Simulation summary

| Formula | System | Theory | Remark | Vibrational frequency in the harmonic approximation [cm^-1] |
|---|---|---|---|---|
| SiO2(101) (α-cristobalite, 4.9 single silanols/nm²) | band of the umbrella of CH3 bonded to Hf (one mode per cell) at the reacting site after the step O-H* + Hf(MeCp)2Me(OMe) → O-Hf(MeCp)2Me* + MeOH, 1.6 nm² cell | rev-vdW-DF2 | such values missed their lab check in r2SCAN+rVV10; the product may have lower forms | 1116 |